{"formula": "orthorhombic TiNb₂Mo₃(010) surface", "sg": "Amm2, #38", "case": "6.8-Å-thick slab", "xc": "PET-MAD-S 1.6 (machine-learned potential)", "surface energy σ [J m-2]": 2.59}
{"formula": "Sr3TiAl2O9", "sg": "P-3m1", "case": "In substituting for Al, 1 in 6", "xc": "HSE06", "DOS within ~0.4 eV of EF [states/eV per atom]": 0.433}
{"formula": "monoclinic Bi₃AsSe₃", "sg": "P2₁/m, #11", "case": "Cl_Se (site 1 of 3), 1/12 substitution", "xc": "HSE06", "remark": "doubtful: the cells may differ in a second way, such as a distortion that only some of them made, so their differences needn't come from the stated change", "calculated widest band gap in the vicinity of the Fermi level [eV]": 0.652, "calculated highest occupied to lowest unoccupied eigenvalue gap [eV]": 0.000}
{"formula": "orthorhombic AgAlO₂", "case": "Se_Ag, 1/8 substitution", "xc": "PBEsol", "M_tot per cell [Bohr magnetons]": 1, "largest local magnetic moment (spin contribution) [Bohr magnetons]": 0.296}
{"formula": "triclinic BeCd₃HgS₅", "sg": "P1, #1", "xc": "HSE06", "formation energy from the elements [eV atom⁻¹]": -0.70}
{"formula": "monoclinic Ca₂Ag₃In₂(100) surface", "sg": "C2/m, #12", "case": "15.3-Å-thick slab", "xc": "PBEsol", "calculated electronic band gap [eV]": 0.00}
{"formula": "monoclinic SrB₂S₄", "sg": "P2/m, #10", "case": "As_S (site 1 of 2), 1/16 substitution", "xc": "SCAN+rVV10", "M_tot per cell [Bohr magnetons]": 1, "largest local magnetic moment (spin contribution) [Bohr magnetons]": 0.339}
{"formula": "tetragonal RuPtNiAl₃", "sg": "P4mm, #99", "case": "Zn_Pt, 1/4 substitution", "xc": "r2SCAN", "substitution energy [eV]": 2.03}
{"formula": "rhombohedral BaTiO3", "sg": "R3m", "case": "Ca substituting for Ba, 1 in 9", "xc": "HISS+SOC", "calculated widest band gap in the vicinity of the Fermi level [eV]": 4.691, "calculated highest occupied to lowest unoccupied eigenvalue gap [eV]": 4.691, "expt.": "undoped BaTiO3 (phase not stated): band gap = 3.41 eV (polycrystal, thermal gap extrapolated to 0 K from high-temperature redox enthalpies, high-temperature equilibrium conductivity)"}
{"formula": "monoclinic TlCuBiCl₆", "sg": "C2, #5", "xc": "PBEsol", "remark": "doubtful: the gap is so narrow that the bands may be inverted", "orientationally averaged effective hole mass (harmonic average) [mₑ]": 1.160}
{"formula": "monoclinic ZnCd₃Si₄As₈", "sg": "C2, #5", "xc": "PBEsol", "orientationally averaged effective hole mass (harmonic average) [mₑ]": 0.122, "mixing energy relative to ZnSiAs₂ and CdSiAs₂ in the I-42d structure [meV per atom]": 7.886}
{"formula": "rhombohedral Ga₄AlN₂P₃(11-20) surface", "sg": "R3m, #160", "case": "3.6-Å-thick slab", "xc": "optB88-vdW", "remark": "doubtful: it includes the strain energy of another functional's geometry", "surface energy σ [J m-2]": 0.57}
{"formula": "monoclinic Ga₇P₄As₃", "sg": "Cm, #8", "case": "Ge_As (site 2 of 3), 1/9 substitution", "xc": "r2SCAN", "substitution energy [eV]": 1.50}
{"formula": "monoclinic W₂S₂SeTe", "sg": "Cm, #8", "case": "free-standing 2D crystal, 2 layers thick", "xc": "LDA", "remark": "doubtful", "IP [eV]": 6.03}
{"formula": "tetragonal La₂O(110) surface", "sg": "P4/mmm, #123", "case": "10.2-Å-thick slab", "xc": "BEEF-vdW", "remark": "doubtful: it includes the strain energy of another functional's geometry", "surface energy σ [J m-2]": 0.72}
{"formula": "monoclinic Hf₂Ti₂S₅Se₃", "sg": "Pm, #6", "case": "Cuᵢ⁰, 24-atom supercell, referenced to the pure elements", "xc": "r2SCAN", "remark": "doubtful: it includes the strain energy of another functional's geometry", "E_f [eV]": 0.13}
{"formula": "CrGaAl2", "sg": "I4/mmm", "case": "neutral Ga-on-Cr antisite, 32-atom cell", "xc": "HISS", "DOS within ~0.4 eV of EF [states/eV per atom]": 0.247, "spin polarisation in the vicinity of the Fermi level [%]": 2.01, "M_tot per cell [Bohr magnetons]": 3.737, "largest local magnetic moment (spin contribution) [Bohr magnetons]": 3.568}
{"formula": "Li2NiO2", "sg": "P-3m1", "xc": "LDA+U+SOC", "net spin moment [μB per atom]": 0.40}
{"formula": "monoclinic Pd₂Au₆Al(110) surface", "sg": "C2/m, #12", "case": "5.8-Å-thick slab", "xc": "r2SCAN", "surface energy σ [J m-2]": 1.09}
{"formula": "orthorhombic BaHgSnS₄", "sg": "Ama2, #40", "case": "Sn_Hg⁰, 28-atom supercell, referenced to the pure elements", "xc": "PET-OMat-S (machine-learned potential)", "E_f [eV]": -0.22}
{"formula": "tetragonal Fe₂NiAs(100) surface", "sg": "I4/mmm, #139", "case": "7.0-Å-thick slab", "xc": "TM", "workfunction [eV]": 4.43}
{"formula": "Ti2IrSi2", "sg": "C2/m", "xc": "HSE06", "DOS within ~0.4 eV of EF [states/eV per atom]": 0.450}
{"formula": "tetragonal Sc₅Pd₄Zn(101) surface", "sg": "P4/mmm, #123", "case": "9.6-Å-thick slab", "xc": "r2SCAN", "⟨dNN⟩ [Å]": 2.753, "slab thickness between the outermost nuclei [Å]": 8.993, "minimum interatomic distance [Å]": 2.669}
{"formula": "tetragonal TiAlN", "sg": "I-4m2, #119", "xc": "r2SCAN", "cell length a [Å]": 4.171, "unit-cell edge length c [Å]": 8.144}
{"formula": "Hf6Fe5Ni", "sg": "Immm", "case": "(001) surface, 19.8 Å film", "xc": "HSE06", "DOS within ~0.2 eV of EF [states/eV per atom]": 0.482}
{"formula": "NaLi2CrO4", "sg": "I-42m", "case": "neutral Li-on-Cr antisite, 32-atom cell, from the pure elements", "xc": "PBEsol", "remark": "doubtful", "E_f [eV]": 6.39}
{"formula": "Y4AlZn5", "sg": "Amm2", "xc": "HSE06", "remark": "doubtful: it includes the strain energy of another functional's geometry", "formation energy from the elements [eV atom⁻¹]": -0.41}
{"formula": "orthorhombic Y₂SSe₂(010) surface", "sg": "Immm, #71", "case": "11.2-Å-thick slab", "xc": "GLLB-SC", "calculated electronic band gap [eV]": 2.98}
{"formula": "monoclinic In₄AsSb₃(010) surface", "sg": "C2/m, #12", "case": "8.3-Å-thick slab", "xc": "r²SCAN+D3(BJ)-ATM", "remark": "doubtful: it includes the strain energy of another functional's geometry", "surface energy σ [J m-2]": 0.57}
{"formula": "tetragonal MgNiSi", "sg": "I4/mmm, #139", "case": "Ge_Si, 1/10 substitution", "xc": "PBEsol", "substitution energy [eV]": 0.16}
{"formula": "orthorhombic Ag₂ClBr(100) surface", "sg": "Fmm2, #42", "case": "16.8-Å-thick slab", "xc": "mTASK", "IP [eV]": 6.03}
{"formula": "Sc3O", "sg": "R-3c", "xc": "r2SCAN", "formation energy from the elements [eV atom⁻¹]": -1.59}